Calculated properties

DFT-HSE06 predicts that the (011̄2) surface plane of Ba₃CdTa₂O₉ (barium cadmium tantalate) (P3̄m1) (outermost layer a half-occupied layer of O, subsurface BaTa, from the bulk band edges) has an electron affinity χ of 1.4 eV.